tetragonal ordered Hf0.5Ti0.5Ir2Zn in P4/mmm, No. 123, manganese substitutional on titanium, 1-in-4 replacement | DFT (PBEsol) (remark: doubtful: the average over energy may be far from the value at the Fermi level itself, and can even change the other way) | DOS near EF (about ±0.4 eV) 0.200 states/eV per atom
FeSi in Pm-3m | r2SCAN+rVV10 (remark: doubtful: the average over energy may be far from the value at the Fermi level itself, and can even change the other way) | DOS near EF (about ±0.4 eV) 0.456 states/eV per atom